Calculated properties

crystal, symmetry, theory, bulk modulus B0 [GPa]
WNb2CN2, "P-6m2, #187", MACE-MPA-0 (machine-learned potential), 301
K2Te, Fm-3m, PBEsol, 14